1. amorphous In-Ga-Zn-O (In:Ga:Zn = 4:1:1), In atom (neighbours O at 2.07, 2.11, 2.22, 2.22, 2.26 and 2.30 Å; nearest metal Ga at 3.06 Å; 2.69 Å from the defect) at interstitial H (charge +1; as a hydroxyl; nearest metals In at 2.4 Å, In at 2.6 Å, In at 2.7 Å, Ga at 2.8 Å and Ga at 2.8 Å): LAK ΔSCF on r2SCAN geometries (remark: not checked against measurements; a learned potential made the glass; includes a lasting rearrangement of the glass; without the cell's charged background, about 0.2 eV higher per unit of positive charge) In 3d XPS binding energy shift vs. the mean over In atoms in the defect-free film 0.22 eV